Simulation summary

## clean (111) surface of iridium, surface Ir atom (bonded to 9 Ir, and to Br of the adsorbate; level with the adsorbate-free surface's top heavy atom; one of 3 alike) beside reacted HBr (split into Br (on Ir) and H (on Ir)), coverage 0.98 × 10¹⁴ cm⁻²
RPBE ΔSCF on r²SCAN+rVV10 geometries results
remark: other products may be lower
binding energy E_b of the iridium 4f7/2 level with respect to the Fermi energy after calibration to one experimental line: 60.45 eV
binding energy offset of the iridium 4f7/2 photoemission peak from the substrate's own peak: -0.36 eV